Computed values

WC run on cubic PdCuAl2 (Fm-3m, no. 225), Au_Pd defect, 1 in 8 finished: density of electronic states g(E) within roughly 0.4 eV on either side of the Fermi level = 0.207 states/eV per atom
DFT (r2SCAN) run on TiIrRhGa (I-4m2), Zr substituting for Ti, 1 in 8 finished: density of electronic states g(E) within roughly 0.4 eV on either side of the Fermi level = 0.271 states/eV per atom
DFT (r2SCAN) run on cubic Ti4Cu3O12 (Im-3, no. 204), O_i⁰ defect, 38-atom cell finished: density of electronic states g(E) within roughly 0.4 eV on either side of the Fermi level = 0.302 states/eV per atom
DFT (PBEsol) run on hexagonal MoNi7 (P-6m2, no. 187), Mo_Ni⁰ defect (site 3 of 3), 24-atom cell finished: density of electronic states g(E) within roughly 0.4 eV on either side of the Fermi level = 1.306 states/eV per atom
DFT (r2SCAN) run on tetragonal ScHfN2 (P4/mmm, no. 123), Ti_Hf defect, 1 in 8 finished: density of electronic states g(E) within roughly 0.4 eV on either side of the Fermi level = 0.229 states/eV per atom
DFT-LDA run on orthorhombic TiMo3Se8 (Pmm2, no. 25), Sb_Se defect (site 3 of 4), 1 in 16 finished: density of electronic states g(E) within roughly 0.4 eV on either side of the Fermi level = 0.554 states/eV per atom
SCAN run on B1 NbC finished: density of electronic states g(E) within roughly 0.4 eV on either side of the Fermi level = 0.353 states/eV per atom
HSE12s run on tetragonal Zr2NbSi2 (P4/mbm, no. 127), Va_Zr⁰ defect, 30-atom cell finished: density of electronic states g(E) within roughly 0.4 eV on either side of the Fermi level = 0.436 states/eV per atom
DFT (PBEsol) run on trigonal NbS (P-3m1, no. 164), vanadium substitutional on Nb, 1 in 18 finished: density of electronic states g(E) within roughly 0.4 eV on either side of the Fermi level = 0.628 states/eV per atom
DFT (r2SCAN) run on La2Sc2In2O (I4/mmm) finished: density of electronic states g(E) within roughly 0.4 eV on either side of the Fermi level = 0.561 states/eV per atom
DFT (r2SCAN) run on Hf5ScMn2Ru4 (I4/mmm) finished: density of electronic states g(E) within roughly 0.4 eV on either side of the Fermi level = 0.552 states/eV per atom, spin polarisation near the Fermi level = -53.14 %, largest local spin magnetic moment μ_spin = 1.160 μB
hybrid DFT (HSE06) run on monoclinic TiRu2IrCo4 (C2/m, no. 12), Zn_Co defect (site 1 of 3), 1 in 16 (remark: doubtful: the cells may be in different spin or electronic states, so their differences needn't come from the stated change) finished: density of electronic states g(E) within roughly 0.4 eV on either side of the Fermi level = 0.413 states/eV per atom, net magnetic moment of the simulation cell (spin only) = 32.99 μB
r2SCAN+SOC run on tetragonal Ca2Pt4GaSi3 (P-4m2, no. 115), Pt_Si⁰ defect (5-fold site), 40-atom cell finished: density of electronic states g(E) within roughly 0.4 eV on either side of the Fermi level = 0.459 states/eV per atom
r2SCAN+D3(BJ)-ATM run on rhombohedral Ti4NbMo3C4 (R3m, no. 160), Ti_Mo⁰ defect, 24-atom cell finished: density of electronic states g(E) within roughly 0.4 eV on either side of the Fermi level = 0.725 states/eV per atom
DFT (PBEsol) run on Ti2V2CrC5 (R3m), neutral Ti-on-V antisite (site 2 of 2), 40-atom cell (remark: doubtful: the cells may differ in a second way, such as a distortion that only some of them made, so their differences needn't come from the stated change) finished: density of electronic states g(E) within roughly 0.4 eV on either side of the Fermi level = 0.425 states/eV per atom, spin polarisation near the Fermi level = 3.68 %, net magnetic moment of the simulation cell (spin only) = 0.724 μB, largest local spin magnetic moment μ_spin = 0.619 μB
r2SCAN+SOC run on triclinic Y6Bi2Sb3Te (P-1, no. 2), In_Sb defect (site 1 of 2), 1 in 9 finished: density of electronic states g(E) within roughly 0.4 eV on either side of the Fermi level = 0.219 states/eV per atom